DFT results

Within HSE06, orthorhombic NaBa<sub>2</sub>Sr<sub>2</sub>B<sub>3</sub>N<sub>6</sub> (Fmmm) (on the lattice of NaSr2Pb2B3N6) is found to have a mean nearest-neighbour distance of 1.801 Å and an average of the 6 shortest interatomic distances from the Ba site of 2.794 Å.
Within r2SCAN, tetragonal TaRe<sub>2</sub>Ga (P4/mmm) (on the lattice of TaMn2Ga) is found to have a mean nearest-neighbour distance of 2.638 Å and an average of the 14 shortest interatomic distances from the Re site of 2.808 Å.
tetragonal Zr<sub>2</sub>WAl<sub>2</sub> (P4/mbm) (on the lattice of Zr2WSi2) was studied in r2SCAN, where its mean nearest-neighbour distance equals 2.561 Å and its average of the 9 shortest interatomic distances from the Al site equals 2.692 Å.
rhombohedral Pb<sub>3</sub>Mg<sub>2</sub>Se<sub>5</sub> (R-3m) (on the lattice of Pb3Cd2Se5) was studied in r2SCAN, where its mean nearest-neighbour distance equals 2.959 Å and its average of the 6 shortest interatomic distances from the Mg site equals 2.858 Å.
La2Ni3MnSi4 (P-4m2) (on the lattice of La2Ni3MnGe4) was studied in r2SCAN, where its mean nearest-neighbour distance equals 2.596 Å and its average distance from the Si site to its first coordination shell equals 2.453 Å.
rhombohedral Zn<sub>3</sub>Al<sub>4</sub>Ga (R-3m) (+1.2% shear strain between [1-100] and [11-20]) was studied in r2SCAN, where its mean nearest-neighbour distance equals 2.744 Å, its minimum first-shell distance around Zn equals 2.744 Å and its maximum first-shell bond length around zinc equals 2.874 Å.
orthorhombic SnO<sub>2</sub> (Pnma) (on the lattice of PbO2) was studied in r2SCAN, where its mean nearest-neighbour distance equals 2.107 Å and its average of the 7 shortest interatomic distances from the Sn site equals 2.216 Å.
Cd4Sn2S3Te3 (P3m1) (on the lattice of Pb4Sn2S3Te3) was studied in r2SCAN, where its mean nearest-neighbour distance equals 2.757 Å and its average of the 6 shortest interatomic distances from the Cd site equals 3.127 Å.
Within r2SCAN, orthorhombic CaLaGaGe (Amm2) (on the lattice of CaLaGaSi) is found to have a mean nearest-neighbour distance of 2.879 Å and an average of the 2 shortest interatomic distances from the Ge site of 2.609 Å.
Within PBEsol, rhombohedral Al<sub>2</sub>HfVN<sub>4</sub> (R3m) (on the lattice of Cr2HfVN4) is found to have a mean nearest-neighbour distance of 2.051 Å and an average of the 6 shortest interatomic distances from the Al site of 2.064 Å.
Cu4Hg2SnGeSe8 (Amm2) (+2.25% shear strain between [010] and [100]) was studied in r2SCAN, where its mean nearest-neighbour distance equals 2.457 Å and its maximum first-shell bond length around selenium equals 2.709 Å.
Within r2SCAN, a sheet of As2Se3 (+1.2% biaxial strain in its plane) is found to have a mean nearest-neighbour distance of 2.472 Å, a thickness excluding van der Waals radii of 5.836 Å, a minimum first-shell distance around Se of 2.396 Å and a maximum first-shell bond length around selenium of 2.877 Å.
Within r2SCAN, orthorhombic Zr<sub>3</sub>W<sub>3</sub>Ir<sub>2</sub> (Pmm2) (on the lattice of Zr3Nb3Ir2) is found to have a mean nearest-neighbour distance of 2.681 Å and an average of the 14 shortest interatomic distances from the W site of 3.059 Å.
Mn3Sn (Fm-3m) (-4.5% uniaxial strain along [001], other dimensions held) was studied in PBEsol (remark: not the ground state; doubtful), where its mean nearest-neighbour distance equals 2.571 Å, its minimum first-shell distance around Mn equals 2.571 Å and its maximum first-shell bond length around manganese equals 2.571 Å.
tetragonal V<sub>5</sub>Ru<sub>3</sub> (P4/mmm) (+2.25% biaxial strain in the (001) plane, other dimensions held) was studied in r2SCAN, where its mean nearest-neighbour distance equals 2.610 Å, its minimum first-shell distance around Ru equals 2.624 Å and its maximum first-shell bond length around ruthenium equals 2.631 Å.
Within r2SCAN, cubic VRu<sub>7</sub> (Fm-3m) (on the lattice of VNi7) is found to have a mean nearest-neighbour distance of 2.475 Å and an average of the 12 shortest interatomic distances from the Ru site of 2.475 Å.
Within r2SCAN, ScSnIO6 (P312) (remark: doubtful: two programs disagree under PBEsol) is found to have a mean nearest-neighbour distance of 2.100 Å.
Within PBEsol, orthorhombic TiNi<sub>6</sub>Al (Pmm2) (on the lattice of TiCu6Al) is found to have a mean nearest-neighbour distance of 2.518 Å and an average of the 12 shortest interatomic distances from the Ni site of 2.583 Å.
rhombohedral Ga<sub>4</sub>Al<sub>3</sub>SbAs<sub>6</sub> (R3m) (+0.75% shear strain between [11-20] and [0001]) was studied in HSE06, where its mean nearest-neighbour distance equals 2.470 Å, its minimum first-shell distance around As equals 2.454 Å and its maximum first-shell bond length around arsenic equals 2.483 Å.
Within r2SCAN, hexagonal VCo<sub>6</sub>Ge<sub>6</sub> (P6/mmm) (on the lattice of HfCo6Ge6) is found to have a mean nearest-neighbour distance of 2.430 Å and an average of the 20 shortest interatomic distances from the V site of 3.014 Å.
Within r2SCAN, orthorhombic AgCuS (Cmcm) (-3% biaxial strain in the (001) plane, other dimensions held) is found to have a mean nearest-neighbour distance of 2.278 Å, a minimum first-shell distance around S of 2.190 Å and a maximum first-shell bond length around sulfur of 2.454 Å.
Within PBEsol, CoNi4 (I4/mmm) (on the lattice of RhNi4) is found to have a mean nearest-neighbour distance of 2.484 Å and an average of the 12 shortest interatomic distances from the Co site of 2.500 Å.
rhombohedral LuSF (R-3m) (+2.25% shear strain between [0001] and [11-20]) was studied in r2SCAN, where its mean nearest-neighbour distance equals 2.479 Å, its minimum first-shell distance around S equals 2.672 Å and its maximum first-shell bond length around sulfur equals 2.702 Å.
Within r2SCAN, tetragonal Rb<sub>2</sub>O<sub>8</sub>IBr (I-4m2) (remark: doubtful) is found to have a mean nearest-neighbour distance of 1.907 Å and a lattice constant c of 14.00 Å.
Within HSE06, trigonal MgZn<sub>5</sub>Se<sub>2</sub>Te<sub>4</sub> (P3m1) (+2.4% biaxial strain in the (0001) plane, other dimensions held) is found to have a mean nearest-neighbour distance of 2.618 Å, a minimum first-shell distance around Se of 2.490 Å and a maximum first-shell bond length around selenium of 2.619 Å.
tetragonal VN (I4/mmm) (on the lattice of MnN) was studied in r2SCAN, where its mean nearest-neighbour distance equals 2.075 Å and its average of the 6 shortest interatomic distances from the V site equals 2.097 Å.
rhombohedral Ti<sub>2</sub>S<sub>3</sub> (R-3) (+3% uniaxial strain along [11-20], other dimensions held) was studied in r2SCAN, where its mean nearest-neighbour distance equals 2.458 Å, its minimum first-shell distance around S equals 2.453 Å and its maximum first-shell bond length around sulfur equals 2.516 Å.
Within r2SCAN, CaIrO3 (P6322) (+1.5% biaxial strain in the (0001) plane, other dimensions held) is found to have a mean nearest-neighbour distance of 2.103 Å, a minimum first-shell distance around Ca of 2.399 Å and a maximum first-shell bond length around calcium of 2.399 Å.
tetragonal YNiO<sub>2</sub> (P4/mmm) (on the lattice of LaNiO2) was studied in PBEsol, where its mean nearest-neighbour distance equals 2.097 Å and its average of the 8 shortest interatomic distances from the Y site equals 2.566 Å.
Within PBEsol, Zr3HfO8 (Pmm2) (+3% shear strain between [100] and [010]) is found to have a mean nearest-neighbour distance of 2.069 Å, a minimum first-shell distance around Hf of 2.061 Å and a maximum first-shell bond length around hafnium of 2.061 Å.
Within PBEsol, monoclinic Co<sub>2</sub>AgPd (P2<sub>1</sub>/m) (on the lattice of Co2NiPd) is found to have a mean nearest-neighbour distance of 2.409 Å and an average of the 12 shortest interatomic distances from the Ag site of 2.608 Å.
Within r2SCAN, monoclinic ZrTi<sub>3</sub>Si<sub>3</sub>Ge (Pm) (+5.4% shear strain between [100] and [010]) is found to have a mean nearest-neighbour distance of 2.499 Å, a minimum first-shell distance around Si of 2.364 Å and a maximum first-shell bond length around silicon of 2.918 Å.